DFT results

amorphous indium zinc oxide with an atomic In:Zn ratio of 2:1, O atom (bonded to 3 In; 3.15 Å from the defect) at an O vacancy (charge +2; the missing O was bonded to 3 In; nearest metals In at 2.0 Å, In at 2.5 Å, In at 3.4 Å, In at 3.5 Å and In at 3.7 Å) / HSE06 on r²SCAN geometries (remark: such values missed their lab check; a learned potential made the glass) / ¹⁷O quadrupole coupling C_Q (eQV_zz/h) 5.67 MHz
amorphous 3:2:1 indium-gallium-zinc oxide, O atom (bonded to 1 In and 2 Ga; 2.68 Å from the defect) at an O vacancy holding two H (charge 0; as two H on metals; the missing O was bonded to 2 In and 2 Ga; nearest metals Ga at 1.6 Å, Ga at 1.9 Å, In at 2.9 Å, In at 3.4 Å and In at 3.5 Å) / r²SCAN (remark: such values missed their lab check; a learned potential made the glass; includes a lasting rearrangement of the glass) / ¹⁷O quadrupole coupling C_Q (eQV_zz/h) 4.48 MHz / electric field gradient asymmetry parameter 0.67
amorphous-phase Ga<sub>2</sub>O<sub>3</sub>, O atom (bonded to 3 Ga; 3.53 Å from the defect) (the lower in coupling of 2 such) at interstitial H (charge -1; as a hydroxyl; nearest metals Ga at 2.4 Å, Ga at 2.4 Å, Ga at 2.5 Å, Ga at 3.0 Å and Ga at 3.2 Å) / r²SCAN (remark: such values missed their lab check; a learned potential made the glass; metals trap two of the electrons) / ¹⁷O quadrupole coupling C_Q (eQV_zz/h) 5.44 MHz / electric field gradient asymmetry parameter 0.67
amorphous In-Ga-Zn oxide (In:Ga:Zn = 1:3:6), O atom (bonded to 1 Ga and 3 Zn; 3.66 Å from the defect) at interstitial H (charge -1; as a hydroxyl; nearest metals Zn at 2.3 Å, Zn at 2.4 Å, Ga at 2.6 Å, Zn at 2.6 Å and In at 3.0 Å) / LAK on r²SCAN geometries (remark: such values missed their lab check; a learned potential made the glass; metals trap two of the electrons, and in HSE06 such forms are almost never as stable as charge +1; includes a lasting rearrangement of the glass) / ¹⁷O quadrupole coupling C_Q (eQV_zz/h) -2.92 MHz